Simulation summary

We ran PBE0-D3(BJ)/SMD//B3LYP-D4 with 12 explicit outer waters on the loss of H⁺ from [PO2(OH)2]⁻ to give [PO3(OH)]²⁻ in aqueous solution (remark: the same calculation in ωB97M-V/SMD missed its lab check; the method's mean absolute error on like measurements is 2.2 log units) and found that its dissociation constant (pKa, 25 °C) is 5.5.
We ran ωB97M-V/SMD//B3LYP-D4 with 12 explicit outer waters on the loss of H⁺ from [Sr(H2PO4)(H2O)7]⁺ to give [Sr(HPO4)(H2O)7] in water (ligand, in any protonation state: phosphate) (remark: this method missed its lab check; the method's mean absolute error on like measurements is 1.6 log units) and found that its dissociation constant (pKa, 25 °C) is 6.2 and its standard free energy of reaction (ΔG°_r, 25 °C) is 35.6 kJ/mol.
We ran r2SCAN-D4/SMD//B3LYP-D4 with no outer waters and a literature proton hydration energy on the aqueous equilibrium [Ba(OH)(H2O)7]⁺ ⇌ [Ba(OH)2(H2O)5] + H2O + H⁺ (remark: the same calculation in ωB97M-V/SMD missed its lab check; the method's mean absolute error on like measurements is 4.0 log units) and found that its dissociation constant (pKa, 25 °C) is 16.4.
We ran r2SCAN-D4/SMD//B3LYP-D4 with no outer waters and a literature proton hydration energy on the proton dissociation step [Cu(H2O)6]^3+ <=> [Cu(OH)(H2O)5]^2+ + H^+ in water (remark: the same calculation in ωB97M-V/SMD missed its lab check; the method's mean absolute error on like measurements is 4.0 log units; a ligand is largely a radical, so the oxidation state is only formal) and found that its dissociation constant (pKa, 25 °C) is 0.6.
When the aqueous equilibrium [Cu(C2H3N3)(H2O)2]⁺ ⇌ [Cu(C2H3N3)(OH)] + H2O + H⁺ (ligand, in any protonation state: 1,2,4-triazole) is calculated with DLPNO-CCSD(T)/CBS//B3LYP-D4 plus ωB97M-V/SMD solvation with no outer waters and a literature proton hydration energy (remark: the same calculation in ωB97M-V/SMD missed its lab check; the method's mean absolute error on like measurements is 4.4 log units), the dissociation constant (pKa, 25 °C) is 5.1.
We ran DLPNO-CCSD(T)/CBS//B3LYP-D4 plus ωB97M-V/SMD solvation with no outer waters and a literature proton hydration energy on the loss of H⁺ from [ZnCl3(H2O)]⁻ to give [ZnCl3(OH)]²⁻ in aqueous solution (remark: the same calculation in ωB97M-V/SMD missed its lab check; the method's mean absolute error on like measurements is 4.4 log units) and found that its dissociation constant (pKa, 25 °C) is 13.5.
When the aqueous acid–base equilibrium [Ni(C6H6O7)(H2O)3] ⇌ H⁺ + [Ni(C6H5O7)(H2O)3]⁻ (ligand, in any protonation state: citrate) is calculated with PBE0-D3(BJ)/SMD//B3LYP-D4 with no outer waters and a literature proton hydration energy (remark: the same calculation in ωB97M-V/SMD missed its lab check; the method's mean absolute error on like measurements is 4.1 log units), the dissociation constant (pKa, 25 °C) is 4.3.
When the deprotonation of [Fe(NO3)(H2O)5]²⁺ in water to give [Fe(NO3)(OH)(H2O)4]⁺ and H⁺ (ligand, in any protonation state: nitrate) is calculated with ωB97M-V/C-PCM//B3LYP-D4 with no outer waters and a literature proton hydration energy (remark: the same calculation in ωB97M-V/SMD missed its lab check; a structure keeps a stray imaginary mode), the dissociation constant (pKa, 25 °C) is -9.6.